Computed values

crystal & case & method & remark & In 3d core-level binding energy shift relative to the In average in the defect-free film [eV] \\
\hline
InGaZnO$_4$ quenched into the amorphous state at 270 K ps⁻¹ & In atom (with a share of the trapped electrons; neighbours O at 2.08, 2.11 and 2.21 Å; nearest metal Ga at 2.74 Å; 1.24 Å from the defect) at an O vacancy (charge 0; the missing O was bonded to 1 In, 2 Ga and 1 Zn; nearest metals In at 1.2 Å, Ga at 1.7 Å, Ga at 2.3 Å, Zn at 2.6 Å and In at 3.6 Å) & HSE06 ΔSCF on r²SCAN geometries & not checked against measurements; a learned potential made the glass & -0.23 \\